Within vdW-DF2, Zn6WTi (P4/mmm) (ε_biax = +3% in the (001) plane, all other strains zero) is found to have a theoretical band gap of 0.00 eV.
A freestanding sheet of Bi2PbTe4 was studied in HSE06@PBE, where its theoretical band gap equals 1.31 eV.
BaCo2AsPO8 (R3) (-3% biaxial strain in the (0001) plane) was studied in LDA, where its theoretical band gap equals 0.00 eV.
Within PBE, a freestanding sheet of VHf3Se8 (biaxial in-plane strain ε = +1.6%) (remark: doubtful) is found to have a theoretical band gap of 0.00 eV.